DFT results

DFT (r2SCAN) gives a Zn atom (bonded to 4 O; 2.39 Å from the defect) at interstitial H (charge +1; as a hydroxyl; nearest metals Zn at 2.4 Å, Ga at 2.5 Å, Ga at 2.6 Å, In at 2.8 Å and In at 3.0 Å) in amorphous InGaZnO4 with a low mass density of 4.75 g cm⁻³ (remark: such values missed their lab check; a learned potential made the glass; includes a lasting rearrangement of the glass) a nuclear quadrupole coupling constant C_Q of ⁶⁷Zn of 28.3 MHz and a η_Q of 0.86.